Computed values

cubic ScMgIrPt (space group F-43m) by phonons alone in r2SCAN, at 300 K -> mean free path of conduction electrons at 300 K with the r2SCAN meta-GGA 36.3 nm
SbBO3 (space group P21), gap: HSE06, wavelength: 589, thickness: 500 by an independent-particle absorption spectrum (r2SCAN, shifted to HSE06's gap) -> V-number 26.0